First-principles data

* Ru2Ni3AlSi4 in #65: MACE-MPA-0 (machine-learned potential) largest normal-mode wavenumber at the simulation cell's Brillouin-zone center 336.4 1/cm
* Mg5LaY2 in I4/mmm, (100) surface, 13.2 Å film: DFT (r2SCAN) calculated band gap Eg 0.00 eV
* UTcC2 in #62, (001) slab, t_film = 11.0 Å: r2SCAN+D3(BJ) electronic density of states near the Fermi level (within about 0.2 eV) 1.273 states/eV per atom
* Mg2Au4AgAl in #166, neutral antisite magnesium on the aluminum sublattice (Mg_Al), 32-atom host supercell, chemical potentials taken from the elemental phases: hybrid DFT (HSE06) (remark: doubtful: it includes the strain energy of another functional's geometry) formation energy -0.22 eV